Simulation summary

amorphous hydrogenated silicon carbide (a-SiC:H) containing 42 at.% hydrogen (Si₄₀C₄₄H₆₀ model), reaction Si-Si + H2O → Si-OH + H-Si of one molecule with one Si-Si bond, at one 2.49 Å bond picked for a low product, with the attacked Si bonded to 1 H, 2 C and 1 Si, and the leaving Si to 3 C and 1 Si at angles of 98°, 107° and 135° to the bond, before the molecule comes | r2SCAN+rVV10 (remark: the glass is a bond-switching model) | Bader charge of the attacked Si 2.13 e | Bader charge of the leaving Si 1.84 e
Pt_i (intralayer) in free-standing monolayer 1T-PtSe₂ | HSE (remark: the same atoms are lower as another defect; not checked against measurements) | binding energy of the free neutral atom to the sheet (positive if bound) 2.09 eV
substrate-free Hf₀.₅Zr₀.₅O₂ film with a thickness of 8 cation layers, cut parallel to the (011) plane of the polar Pca21 crystal, polar axis c, Hf and Zr in alternate planes, with 1 × (O replaced by NH) on each face per 37 Å² cell, faces named by its polarization as cut | r2SCAN+rVV10 (remark: not checked against measurements; the film left that phase as it relaxed, and what it became depends on the search; sensitive to the arrangement of H; the k-mesh can miss a band edge) | ionisation energy (polarization's positive face) 5.39 eV | ionisation energy (polarization's negative face) 5.41 eV | electron affinity (polarization's positive face) 1.65 eV | electron affinity (polarization's negative face) 1.68 eV | calculated band gap (counting any surface states) 3.7 eV
fluorinated m-HfO₂(1̄11) slab with F coverage of 18.3 nm⁻², one impact of a neutral 25 eV Ar atom, incident along the normal, aimed at a point 0.1 Å from the highest Hf atom, on a line that passes 0.54 Å from F 1.8 Å above the top and 0.10 Å from Hf at the top, slab at 0 K | RPBE on r2SCAN geometries (remark: not checked against measurements; one trajectory, not a mean) | lasting energy change (of the relaxed slab and whatever left it, at rest, over the untouched slab and the free projectile) 1.00 eV
Cl⁻ formation from gaseous WHCl₅ by electron-induced ion-pair dissociation, leaving WHCl₄⁺ | B2GP-PLYP-D3(BJ)//ωB97X-D3(BJ) (remark: not checked against measurements) | thermochemical threshold energy at 0 K 6.81 eV
regular O atom near the a-HfO₂/a-In₃GaZn₂O₈ interface, 2.5 Å into the amorphous In3GaZn2O8 from interface 1, total charge +1, reaction: O-H → H on another O, sought towards the channel's middle | HSE06 + transition-state theory with a kT/h prefactor (remark: one path at one site in one model; not checked against measurements) | log10 of the zero-point-corrected reverse rate per second (at 125 °C) 3.8 | log10 of the zero-point-corrected reverse rate per second (at 400 °C) 7.8
adsorbed SiHCl₃ on Si/Ti-terminated Ti₅Si₃(0001) | rev-vdW-DF2 (remark: the program warned about an electronic state) | shortest bond from adsorbate Cl to surface Ti 2.37 Å | shortest bond from adsorbate Si to surface Ti 2.49 Å | shortest bond from adsorbate H to surface Ti 1.84 Å | longest Cl-Si bond length within the adsorbate 2.47 Å | Si-H bond length within the adsorbate 1.63 Å
α-quartz SiO₂, Ir at the Si position (Ir(Si)), charge 0, spin 3/2, about C1 symmetry, nucleus: Ir with 4 O at 1.84 to 1.86 Å, part of the defect and with the most spin | HSE (remark: transition-metal guests' couplings missed their lab check; much of the isotropic part may be the PAW potential's error; the PAW potential made test molecules' isotropic parts too large; the orbital term is left out, and may be large; the isotropic part lacks core polarization; in a test radical the isotropic part was over 25% off the all-electron value) | principal ¹⁹³Ir hyperfine value (smallest in size) -84.1 MHz | principal ¹⁹³Ir hyperfine value (middle in size) -86.1 MHz | principal ¹⁹³Ir hyperfine value (largest in size) -92.6 MHz
a single Ru adatom on Cu(111) with Bi in a quarter of its top layer | RPBE (remark: the same calculation in r2SCAN+rVV10 missed its lab check on metal adatoms; the adatom is metastable, as it's lower once it enters or rearranges the surface; functionals disagree on its spin; the added element's arrangement is assumed) | adsorption energy from the free atom (negative if bound) -3.259 eV
Cl_S substitutional impurity in unsupported 2D penta-PdS₂ | rev-vdW-DF2 | most stable charge with Fermi level in mid gap 0.00 e
V_O–H complex with a single H in a-InGaZnO₄ (quenched at 270 K/ps), H bound to Zn/In at 1.69/1.92 Å, q = +1, no O closer to H than the one at 2.84 Å | r²SCAN (remark: a learned potential made the glass; this method's wavenumbers just missed their lab check) | highest harmonic wavenumber of H 1420 cm-1 | Bader charge of H -0.43 e
a-Al₂O₃/a-InGa₃Zn₂O₈ stack, Zn atom (bonded to 1 H at 1.68 Å and 3 O at 1.92 to 2.06 Å; bonded to the added H; 0.3 Å into the amorphous InGa3Zn2O8 from the interface) at an O vacancy with added 2 H (charge +2; 0.9 Å into the amorphous InGa3Zn2O8 from the interface) in a stack | HSE06 ΔSCF (remark: atoms' shifts narrowly missed their lab check; one small model of the interface; includes a wider rearrangement of the stack) | core-level Zn 2p binding-energy shift (relative to the mean line inside the amorphous InGa3Zn2O8 without the defect) 1.43 eV